First-principles data

At the transition-state theory on RPBE with r2SCAN+rVV10's prefactor level, isolated Ir_ad on Ru(0001) (biaxial tension, ε = 1.5%) (remark: not checked against measurements) shows a hopping rate per path in the easiest direction at 25 °C of 280 s⁻¹, a hopping rate per path in the easiest direction at 100 °C of 29000 s⁻¹, a hopping rate per path in the easiest direction at 250 °C of 5.5e+06 s⁻¹ and a hopping rate per path in the easiest direction at 400 °C of 1e+08 s⁻¹. At the transition-state theory on RPBE with r2SCAN+rVV10's prefactor level, a single Pd adatom on Cu(111) (remark: the same calculation in r2SCAN+rVV10 missed its lab check on barriers; only a scale, as the barrier is under 3 kT) shows a hopping rate per path in the easiest direction at 25 °C of 4e+11 s⁻¹, a hopping rate per path in the easiest direction at 100 °C of 5.5e+11 s⁻¹, a hopping rate per path in the easiest direction at 250 °C of 7.7e+11 s⁻¹ and a hopping rate per path in the easiest direction at 400 °C of 9.4e+11 s⁻¹. At the transition-state theory on r2SCAN+rVV10 level, a single Mo adatom on Mo(110) with the in-plane lattice compressed by 3% in both directions (remark: not checked against measurements) shows a hopping rate per path in the easiest direction at 25 °C of 260 s⁻¹, a hopping rate per path in the easiest direction at 100 °C of 25000 s⁻¹, a hopping rate per path in the easiest direction at 250 °C of 4.7e+06 s⁻¹ and a hopping rate per path in the easiest direction at 400 °C of 8.6e+07 s⁻¹. At the transition-state theory on r2SCAN+rVV10 level, an isolated Ir adatom on W(110) under 1.5% biaxial compressive strain (remark: not checked against measurements) shows a hopping rate per path in the easiest direction at 25 °C of 6.9e-05 s⁻¹, a hopping rate per path in the easiest direction at 100 °C of 0.13 s⁻¹, a hopping rate per path in the easiest direction at 250 °C of 660 s⁻¹ and a hopping rate per path in the easiest direction at 400 °C of 76000 s⁻¹. At the transition-state theory on PBEsol level, an individual molybdenum adatom on a two-monolayer pseudomorphic iridium film on Rh(111) (remark: not checked against measurements; the added element's arrangement is assumed) shows a hopping rate per path in the easiest direction at 25 °C of 1500 s⁻¹, a hopping rate per path in the easiest direction at 100 °C of 120000 s⁻¹, a hopping rate per path in the easiest direction at 250 °C of 1.6e+07 s⁻¹ and a hopping rate per path in the easiest direction at 400 °C of 2.5e+08 s⁻¹. According to transition-state theory on r2SCAN+rVV10, Rh/Ta(100) (single adatom) (remark: this method missed its lab check on barriers; the program warned about an electronic state) has a hopping rate per path in the easiest direction at 25 °C of 9.5e-21 s⁻¹, a hopping rate per path in the easiest direction at 100 °C of 3.2e-14 s⁻¹, a hopping rate per path in the easiest direction at 250 °C of 8.6e-07 s⁻¹ and a hopping rate per path in the easiest direction at 400 °C of 0.011 s⁻¹.